Computed values

formula & theory & r(Zr–Cl) of the reacting bond in the first reactant [Å] & Zr-Cl Mayer BO (reacting bond, reactant 1) & first reactant's Hirshfeld charge on zirconium [e] & length of the reacting B–H bond in the second reactant [Å] & Mayer's bond order for the reacting boron-hydrogen bond in the second-listed reactant & boron partial charge in reactant 2 (Hirshfeld scheme) [e] \\
\hline
ZrH3Cl + BH3 → ZrH4 + BH2Cl (gas-phase ligand exchange) & ωB97X-D3(BJ) & 2.31 & 1.12 & 0.70 & 1.20 & 0.98 & 0.18 \\